First-principles data

Cr3Ge on 6H-SiC(0001)
functional: DFT (r2SCAN)
energy per unit interface area: 2.44 J/m²

tetragonal germanium dioxide (110) on top of cubic indium phosphide (110)
functional: r2SCAN+rVV10 with HSE06 band edges
barrier height for holes going from GeO<sub>2</sub> to InP: -1.98 eV
barrier height for electrons going from InP to GeO<sub>2</sub>: 0.39 eV